## monoclinic ZnSrSb (C2/m), 300 K
r²SCAN+rVV10 results
Λ_median of heat-carrying phonons: 27 nm
thermal-conductivity-weighted median phonon group velocity: 2.0 km s⁻¹
median lifetime of heat-carrying phonons: 11 ps